{"formula": "ScInN2", "sg": "R-3m", "xc": "r2SCAN meta-GGA", "computed minimum direct band gap [eV]": 3.108}
{"formula": "Ca1 Se2 Zn1", "sg": "P3m1, No. 156", "xc": "DFT (PBEsol)", "computed minimum direct band gap [eV]": 1.360}
{"formula": "2H-SiC", "sg": "P63mc", "case": "+3% biaxial strain in the (0001) plane, other dimensions held", "xc": "GLLB-SC", "computed minimum direct band gap [eV]": 5.153, "experiment": "unstrained SiC (3C, F-43m): smallest direct gap = 6.0 eV (298 K)"}
{"formula": "B1 ZnO", "xc": "TPSS", "computed minimum direct band gap [eV]": 2.450, "experiment": "ZnO (P63mc): band gap = 3.2 eV (300 K)"}